First-principles data

Crystal  Case  Theory  Remark  Result
Mg-doped wurtzite ZnO with Mg on 33.3% of cation sites  (0001) film at -1% biaxial strain, one quasi-random Zn32Mg16O48 cell, single domain  PBEsol  not checked against measurements  C11 200 GPa; C12 120 GPa; C13 105 GPa; C33 211 GPa; C44 38 GPa
polar orthorhombic (Pca21) Hf0.5Zr0.5O2 with Ba on 6.25% of the cation sites and compensating vacancies on 3.12% of the O sites  (001) film at -2% biaxial strain, one quasi-random Hf15Zr15Ba2O62 cell, single domain, axis 1 the long one and 3 along the polarization as counted from fluorite  LDA  not checked against measurements  C11 417 GPa; C22 328 GPa; C33 358 GPa; C23 125 GPa; C13 139 GPa; C12 182 GPa